Relaxed structures from a DFT study of La in place of Zr paired with a vacancy of O at the 180° domain wall on (100) in polar orthorhombic (Pca21) ZrO2

They can include metastable forms and reference structures, such as a clean host or a free molecule. Learned potentials proposed many of the starting structures, and made any amorphous part.

The defect with the wall at one place (LaO127Zr63, charge +1), relaxed in r2SCAN+rVV10:
191
Lattice="5.0826 5.0604 0 -5.0826 5.0604 0 -0.0706 -0.079 42.0612" pbc="T T T"
Zr 0.095 4.95 0.164
Zr 0.095 10.011 0.164
O -2.783 5.81 0.61
O 2.3 5.81 0.61
O -1.243 3.424 1.269
O -1.243 8.484 1.269
O 1.298 3.611 1.374
O 1.298 8.672 1.374
O -0.454 0.772 1.968
O -0.454 5.832 1.968
Zr -2.424 4.915 2.451
Zr 2.658 4.915 2.451
Zr 0.07 2.569 2.779
Zr 0.07 7.63 2.779
O -3.095 6.662 3.266
O 1.988 6.662 3.266
O -1.177 3.95 3.871
O 3.906 3.95 3.871
O -3.723 3.934 4.013
O 1.36 3.934 4.013
O -0.592 1.58 4.561
O -0.592 6.641 4.561
Zr -2.457 2.562 5.067
Zr -2.457 7.622 5.067
Zr 0.084 4.913 5.399
Zr 0.084 9.974 5.399
O -3.143 5.906 5.93
O 1.94 5.906 5.93
O -1.184 3.54 6.478
O -1.184 8.6 6.478
O 1.358 3.541 6.65
O 1.358 8.601 6.65
O -0.608 0.843 7.19
O -0.608 5.904 7.19
Zr -2.459 4.917 7.695
Zr 2.624 4.917 7.695
Zr 0.077 2.562 8.021
Zr 0.077 7.622 8.022
O -3.157 6.625 8.573
O 1.925 6.625 8.573
O -1.188 3.931 9.102
O 3.895 3.931 9.102
O -3.728 3.935 9.283
O 1.354 3.936 9.283
O -0.619 1.568 9.82
O -0.618 6.628 9.821
Zr -2.466 2.556 10.323
Zr -2.466 7.616 10.323
Zr 0.073 4.913 10.647
Zr 0.073 9.974 10.648
O -3.165 5.91 11.21
O 1.915 5.912 11.212
O -1.192 3.546 11.732
O -1.192 8.606 11.731
O 1.35 3.537 11.916
O 1.35 8.597 11.918
O -0.626 0.848 12.453
O -0.626 5.906 12.455
Zr -2.47 4.917 12.95
Zr 2.612 4.916 12.95
Zr 0.068 2.561 13.276
Zr 0.069 7.617 13.274
O -3.174 6.622 13.844
O 1.91 6.619 13.851
O -1.196 3.925 14.363
O 3.886 3.921 14.357
O -3.736 3.934 14.548
O 1.344 3.943 14.551
O -0.634 1.559 15.088
O -0.629 6.623 15.096
Zr -2.473 2.557 15.577
Zr -2.476 7.614 15.578
Zr 0.067 4.915 15.912
Zr 0.067 9.965 15.896
O -3.176 5.905 16.478
O 1.9 5.925 16.503
O -1.2 3.554 16.986
O -1.199 8.61 16.981
O 1.344 3.529 17.166
O 1.336 8.58 17.187
O -0.641 0.847 17.721
O -0.626 5.911 17.775
Zr -2.484 4.92 18.214
Zr 2.62 4.907 18.195
Zr 0.059 2.546 18.515
Zr 0.08 7.632 18.559
O -3.204 6.602 19.123
O 1.871 6.574 19.216
O -1.196 3.916 19.604
O 3.905 3.912 19.588
O 1.373 3.917 19.741
O -3.719 3.942 19.784
O -0.657 1.63 20.4
O -0.631 6.638 20.56
Zr -2.496 2.601 20.881
Zr -2.485 7.615 20.876
Zr 0.168 4.848 21.039
Zr -4.98 4.967 21.164
O -3.123 5.937 21.769
O 1.706 6.022 21.901
O -1.26 8.773 22.167
O -1.172 3.889 22.341
O 1.348 8.645 22.332
O 1.331 3.551 22.388
O -0.497 0.893 23.009
Zr -2.683 4.839 23.608
Zr 2.711 4.91 23.561
La 0.023 7.372 23.751
Zr 0.08 2.653 23.866
O -2.86 6.743 24.269
O 2.271 6.712 24.376
O -1.213 4.045 24.904
O 1.322 4.037 25.016
O 3.846 3.986 25.001
O -3.798 3.956 25.056
O -0.298 1.742 25.709
O -0.478 6.647 25.89
Zr -2.429 2.585 26.197
Zr -2.469 7.608 26.211
Zr -5.035 4.925 26.517
Zr 0.136 4.869 26.557
O -2.888 5.762 26.877
O 2.474 5.789 26.911
O -1.273 3.697 27.645
O 1.258 8.411 27.617
O 1.279 3.346 27.651
O -1.279 8.68 27.661
O 0.197 0.703 28.397
O 0.396 5.76 28.394
Zr -2.707 4.911 28.803
Zr 2.47 4.913 28.829
Zr -0.07 7.6 29.119
Zr -0.092 2.572 29.157
O -2.044 6.672 29.516
O 3.015 6.716 29.567
O -3.904 3.968 30.205
O 1.199 3.97 30.221
O -1.358 3.935 30.325
O 3.734 3.911 30.335
O 0.569 1.603 30.894
O 0.546 6.675 30.914
Zr -2.641 2.578 31.428
Zr 2.45 2.574 31.421
Zr -0.088 4.921 31.748
Zr -0.093 9.978 31.755
O -1.97 5.896 32.222
O 3.118 5.898 32.225
O 1.179 3.534 32.811
O 1.173 8.604 32.812
O -1.366 3.55 32.964
O -1.366 8.609 32.966
O 0.583 0.846 33.51
O 0.586 5.903 33.514
Zr -2.635 4.921 34.045
Zr 2.447 4.918 34.046
Zr -0.093 2.568 34.375
Zr -0.094 7.626 34.377
O -1.956 6.644 34.873
O 3.126 6.644 34.873
O -3.91 3.945 35.429
O 1.173 3.945 35.431
O -1.369 3.945 35.59
O 3.714 3.944 35.591
O 0.584 1.581 36.146
O 0.584 6.642 36.148
Zr -2.637 2.57 36.667
Zr 2.445 2.569 36.668
Zr -0.095 4.919 37.001
Zr -0.095 9.98 37
O -1.963 5.9 37.507
O 3.119 5.9 37.507
O 1.172 3.547 38.061
O 1.172 8.608 38.06
O -1.374 3.531 38.197
O -1.374 8.592 38.198
O 0.542 0.819 38.806
O 0.542 5.879 38.807
Zr -2.622 4.913 39.287
Zr 2.461 4.913 39.287
Zr -0.126 2.568 39.615
Zr -0.126 7.628 39.615
O -2.098 6.71 40.101
O 2.985 6.71 40.101
O -3.849 3.871 40.697
O 1.234 3.871 40.697
O -1.308 4.059 40.799
O 3.774 4.059 40.8
O 0.233 1.673 41.46
O 0.232 6.734 41.46
Zr -2.645 2.533 41.902
Zr 2.438 2.533 41.901

The defect with the wall at one place (LaO127Zr63, charge +1), relaxed in r2SCAN+rVV10:
191
Lattice="5.0826 5.0604 0 -5.0826 5.0604 0 -0.0706 -0.079 42.0612" pbc="T T T"
Zr 0.09 4.946 0.164
Zr 0.09 10.007 0.164
O -2.786 5.808 0.611
O 2.297 5.808 0.611
O -1.245 3.422 1.27
O -1.245 8.482 1.27
O 1.297 3.609 1.374
O 1.296 8.669 1.374
O -0.456 0.77 1.969
O -0.456 5.83 1.97
Zr -2.426 4.913 2.451
Zr 2.657 4.913 2.451
Zr 0.07 2.567 2.779
Zr 0.07 7.627 2.779
O -3.095 6.66 3.267
O 1.987 6.66 3.266
O -1.177 3.949 3.871
O 3.906 3.949 3.871
O -3.722 3.932 4.013
O 1.36 3.932 4.013
O -0.591 1.579 4.562
O -0.591 6.64 4.562
Zr -2.455 2.562 5.066
Zr -2.455 7.622 5.066
Zr 0.086 4.913 5.398
Zr 0.086 9.973 5.398
O -3.141 5.905 5.929
O 1.942 5.905 5.929
O -1.181 3.539 6.477
O -1.181 8.599 6.477
O 1.362 3.541 6.648
O 1.362 8.601 6.649
O -0.605 0.843 7.189
O -0.605 5.904 7.189
Zr -2.455 4.917 7.694
Zr 2.628 4.917 7.694
Zr 0.082 2.561 8.02
Zr 0.082 7.622 8.02
O -3.152 6.626 8.571
O 1.931 6.626 8.572
O -1.182 3.931 9.101
O 3.901 3.931 9.101
O -3.722 3.935 9.281
O 1.361 3.936 9.281
O -0.612 1.568 9.818
O -0.612 6.629 9.819
Zr -2.458 2.557 10.321
Zr -2.458 7.618 10.321
Zr 0.081 4.914 10.645
Zr 0.081 9.975 10.646
O -3.157 5.911 11.208
O 1.923 5.913 11.21
O -1.183 3.547 11.729
O -1.183 8.607 11.728
O 1.359 3.539 11.914
O 1.359 8.599 11.915
O -0.617 0.85 12.45
O -0.617 5.908 12.452
Zr -2.46 4.919 12.948
Zr 2.622 4.918 12.948
Zr 0.078 2.562 13.273
Zr 0.079 7.618 13.272
O -3.163 6.624 13.843
O 1.92 6.62 13.848
O -1.185 3.926 14.36
O 3.897 3.922 14.355
O -3.725 3.935 14.547
O 1.355 3.944 14.549
O -0.623 1.56 15.085
O -0.619 6.624 15.094
Zr -2.461 2.558 15.575
Zr -2.465 7.616 15.577
Zr 0.079 4.917 15.91
Zr 0.079 9.966 15.894
O -3.165 5.908 16.478
O 1.912 5.927 16.501
O -1.187 3.558 16.983
O -1.186 8.612 16.98
O 1.357 3.532 17.166
O 1.349 8.584 17.189
O -0.63 0.851 17.716
O -0.614 5.915 17.774
Zr -2.472 4.923 18.214
Zr 2.633 4.91 18.195
Zr 0.071 2.548 18.511
Zr 0.093 7.633 18.562
O -3.194 6.601 19.126
O 1.885 6.577 19.216
O -1.183 3.918 19.601
O 3.919 3.917 19.589
O 1.385 3.919 19.744
O -3.705 3.943 19.793
O -0.645 1.631 20.39
O -0.624 6.637 20.557
Zr -2.479 2.604 20.885
Zr -2.476 7.617 20.875
Zr 0.177 4.848 21.041
Zr -4.971 4.973 21.168
O -3.11 5.948 21.787
O 1.708 6.031 21.903
O -1.248 8.77 22.166
O -1.163 3.889 22.336
O 1.365 8.658 22.345
O 1.34 3.554 22.398
O -0.523 0.909 22.987
Zr -2.667 4.835 23.62
Zr 2.707 4.904 23.563
La 0.037 7.376 23.735
Zr 0.09 2.639 23.885
O -2.948 6.714 24.31
O 2.235 6.67 24.402
O -1.19 4.055 24.899
O 3.869 4.026 25.01
O -3.756 3.921 25.092
O 1.337 3.994 25.054
O -0.421 1.688 25.693
O -0.59 6.625 25.803
Zr -2.429 2.563 26.216
Zr -2.455 7.649 26.22
Zr -5.004 4.924 26.546
Zr 0.095 4.909 26.575
O -3.083 5.872 26.989
O 2.016 5.879 27.003
O -1.19 3.561 27.589
O -1.196 8.617 27.612
O 1.354 3.523 27.715
O 1.344 8.586 27.694
O -0.479 0.803 28.364
O -0.453 5.831 28.421
Zr -2.464 4.934 28.827
Zr 2.624 4.928 28.843
Zr 0.124 7.643 29.148
Zr 0.121 2.585 29.158
O -2.818 6.788 29.526
O 2.271 6.79 29.526
O -1.279 3.821 30.275
O 3.807 3.824 30.279
O 1.264 4.149 30.285
O -3.82 4.154 30.274
O 0.251 1.719 31.02
O 0.26 6.79 31.029
Zr -2.666 2.58 31.444
Zr 2.419 2.582 31.446
Zr -0.095 4.931 31.763
Zr -0.093 9.984 31.766
O -2.083 5.848 32.17
O 3 5.848 32.172
O 1.179 3.508 32.846
O 1.18 8.57 32.848
O -1.364 3.562 32.96
O -1.364 8.621 32.961
O 0.537 0.81 33.542
O 0.535 5.868 33.543
Zr -2.649 4.909 34.049
Zr 2.432 4.909 34.049
Zr -0.104 2.565 34.378
Zr -0.103 7.624 34.38
O -1.985 6.65 34.853
O 3.097 6.65 34.853
O -3.917 3.944 35.445
O 1.165 3.943 35.444
O -1.377 3.938 35.59
O 3.706 3.938 35.59
O 0.564 1.583 36.155
O 0.564 6.644 36.155
Zr -2.648 2.565 36.668
Zr 2.435 2.565 36.668
Zr -0.102 4.913 37.004
Zr -0.102 9.973 37.003
O -1.978 5.892 37.501
O 3.105 5.892 37.501
O 1.166 3.54 38.066
O 1.166 8.601 38.066
O -1.381 3.526 38.198
O -1.381 8.586 38.198
O 0.531 0.811 38.81
O 0.531 5.871 38.81
Zr -2.629 4.908 39.287
Zr 2.454 4.908 39.287
Zr -0.132 2.563 39.616
Zr -0.132 7.624 39.616
O -2.106 6.707 40.1
O 2.977 6.707 40.1
O -3.854 3.867 40.7
O 1.229 3.868 40.7
O -1.314 4.054 40.8
O 3.769 4.055 40.8
O 0.224 1.67 41.462
O 0.224 6.731 41.462
Zr -2.648 2.53 41.902
Zr 2.435 2.53 41.902
